Computed values

[r2SCAN] aluminum nitride (AlN) [Fm-3m, #225]: bulk modulus B = 274 GPa [experimental value: bulk modulus = 221 GPa (rocksalt)]
[SevenNet-0 (machine-learned potential)] gold (Au): bulk modulus B = 135 GPa [experimental value: bulk modulus = 173.2 GPa (300 K)]
[LDA] vacancy-ordered double perovskite cesium hexaiodostannate: bulk modulus B = 17 GPa
[MACE-MPA-0 (machine-learned potential)] Ti2N2O [Cmc21]: bulk modulus B = 70 GPa
[SevenNet-l3i5 (machine-learned potential)] Hf2GeSiO8 [I-4, #82]: bulk modulus B = 226 GPa
[PET-OMAD-S (machine-learned potential)] Zn4TeSe3 [P-43m]: bulk modulus B = 58 GPa
[EAM (force field)] austenite (iron) (remark: not the ground state): bulk modulus B = 52 GPa [experimental value: bulk modulus = 127 GPa (fcc, zero-pressure term of linear pressure fit, synchrotron X-ray diffraction)]
[PET-MAD-S 1.6 (machine-learned potential)] Ba3Hf2Te7 [I4/mmm, #139]: bulk modulus B = 42 GPa
[MACE-MPA-0 (machine-learned potential)] Ba2YPaO6 [Fm-3m, #225]: bulk modulus B = 118 GPa
[PBE] GaY3N4 [P-43m]: bulk modulus B = 116 GPa
[SevenNet-0 (machine-learned potential)] NiO [F-43m]: bulk modulus B = 120 GPa [experimental value: NiO (Fm-3m): bulk modulus = 191 GPa]
[LDA] GaAlBAs3 [P3m1]: bulk modulus B = 88 GPa
[Stillinger-Weber (force field)] Cd3HgZnS5 [Cm]: bulk modulus B = 65 GPa
[PBE+D4] Al4TeSe2S [P3m1, #156]: bulk modulus B = 33 GPa
[MACE-MPA-0 (machine-learned potential)] TiNb3Co8 [P-4m2]: bulk modulus B = 217 GPa
[PET-OMat-S (machine-learned potential)] Sc7AlN8 [R-3m]: bulk modulus B = 199 GPa
[PET-OMat-S (machine-learned potential)] SrMg2Bi2 [P-3m1, #164]: bulk modulus B = 31 GPa
[MACE-MPA-0 (machine-learned potential)] InVSe4 [P21/c, #14]: bulk modulus B = 59 GPa
[MACE-MPA-0 (machine-learned potential)] In4GaNSb4 [Cm, #8]: bulk modulus B = 47 GPa
[PET-OMat-S (machine-learned potential)] ordered Ge0.5Sn2.5N4 [I-4, #82]: bulk modulus B = 90 GPa
[MACE-MPA-0 (machine-learned potential)] CdMnS2 [R-3m, #166]: bulk modulus B = 73 GPa
[r2SCAN] Rb2WBr6 [Fm-3m, #225]: bulk modulus B = 15 GPa
[PET-OMat-S (machine-learned potential)] PbSi5C5Sn [P3]: bulk modulus B = 141 GPa
[PET-OMat-S (machine-learned potential)] ScGa4Al3N8 [Pm, #6]: bulk modulus B = 169 GPa